With r2SCANh, we obtain for Rb4Hf4Ge3O16 in P-4 a computed minimum direct band gap of 4.81 eV, a crystal density of 4.42 g/cm^3 and an E_hull (compound itself excluded from the hull) of 40 meV per atom.
With DFT-HSE06, we obtain for tetragonal Na₂MgSiS₄ in I4̄2m a computed minimum direct band gap of 4.54 eV.